crystal & system & method & remark & lower principal strain of the bottom electrode to fit the film (positive if tensile) [%] & higher principal strain of the bottom electrode to fit the film (positive if tensile) [%] & lower principal strain of the top electrode to fit the film (positive if tensile) [%] & higher principal strain of the top electrode to fit the film (positive if tensile) [%] \\
\hline
a shorted capacitor of wurtzite Al0.67Sc0.33N (0001) on Mo(110) and under Al(111) & 8 cation planes thick, ordered alloy with zigzag chains of the rarer cation, bcc Mo and fcc Al strained to fit the film, abrupt single-domain model & r2SCAN+rVV10 & not checked against measurements & -4.3 & 3.6 & 0.0 & 0.5 \\